Al3GaNPAs2 [Cm]
functional: hybrid DFT (HSE06)
photon energy at which the absorption coefficient reaches 10 μm⁻¹: 3.033 eV
R(589 nm): 26.43 %
refractive index n (λ = 589 nm): 3.114
Im(ñ) at 589 nm: 0.080
refractive index n (λ = 193 nm): 2.118
Im(ñ) at 193 nm: 2.628

Li9NTe3 [Pm-3m]
functional: MACE-MPA-0+D3(BJ) (machine-learned potential)
volume: 16 Å3/atom

GaBiO3 [P4mm]
functional: DFT (LDA)
calculated band gap E_g: 1.8 eV

Co6NiGe [P-6m2], (0001) plane strained biaxially by +1.5%, remaining dimensions unchanged
functional: DFT-PBEsol
D(E) averaged from about 0.2 eV below to about 0.2 eV above E_F: 1.155 states/eV per atom
spin polarization near E_F: -70.26 %
largest local spin magnetic moment μ_spin: 1.502 μ_B
strain energy: 7.908 meV/atom
average of the two in-plane principal stresses (tension taken as positive): 7.594 GPa

Bi4As2Se3 [P-3m1]
functional: MACE-MPA-0+D3(BJ) (machine-learned potential)
volume: 28 Å3/atom

ordered FeTe0.5Se0.5S [Pm], at 4 gigapascals
functional: DFT (r2SCAN)
D(E) averaged from about 0.2 eV below to about 0.2 eV above E_F: 0.100 states/eV per atom

ordered In4Al0.5Ga0.5P3Bi2 [C2]
functional: DFT-PBEsol
formation energy per atom: -0.1 eV/atom

Sc3GeN2 [P63/mmc], at 3 gigapascals
functional: DFT-PBEsol
D(E) averaged from about 0.4 eV below to about 0.4 eV above E_F: 0.200 states/eV per atom

MgLa2TaO6 [R-3], -2% biaxial strain in the (11-20) plane
functional: DFT-PBEsol
D(E) averaged from about 0.2 eV below to about 0.2 eV above E_F: 0.388 states/eV per atom
strain energy: 9.139 meV/atom
average of the two in-plane principal stresses (tension taken as positive): -6.019 GPa

FeCuGe [Cmcm]
functional: DFT-PBEsol
D(E) averaged from about 0.4 eV below to about 0.4 eV above E_F: 0.598 states/eV per atom
largest local spin magnetic moment μ_spin: 2.021 μ_B

Ba3As2Sb [P-62m]
functional: PET-OMat-S+D3(BJ) (machine-learned potential)
G_Hill: 12.01 GPa
E_Hill: 31.87 GPa
elastic constant C11: 42.34 GPa
elastic constant C12: 24.60 GPa
elastic constant C13: 23.82 GPa
elastic constant C33: 46.75 GPa

Mg3SrSiN4 [Cm]
functional: DFT-PBEsol
G_Hill: 72.81 GPa
E_Hill: 180.7 GPa
VRH Poisson's ratio: 0.241
aggregate compressional wave velocity V_P: 7.702 km/s
shear sound speed (polycrystalline): 4.502 km/s

Cr4MoN3 [P63/mmc]
functional: MACE-MPA-0 (machine-learned potential)
volume: 10 Å3/atom

Zn3LaO4 [Pm-3n]
functional: r2SCAN+D3(BJ)
D(E) averaged from about 0.4 eV below to about 0.4 eV above E_F: 0.170 states/eV per atom

C12H12N2Te2 [P-1], at 4 GPa
functional: r2SCAN+rVV10
hole effective mass m_h* harmonically averaged over directions: 0.788 m₀

CdI2-type silicon disulfide, +6.75% [0001]/[1-100] shear strain
functional: DD-RSH-CAM
calculated band gap E_g: 2.4 eV